DFT results

Calculations on Cr replacing Si in 4H-silicon carbide (4H, charge state +1, S = 1/2, Si(h) site, approx. C1 symmetry) with PBEsol on HSE06 geometries yield a net spin magnetization summed over all C sites of -0.13 electrons, a net spin magnetization summed over all Cr sites of 1.04 electrons and a net spin magnetization summed over all Si sites of 0.08 electrons.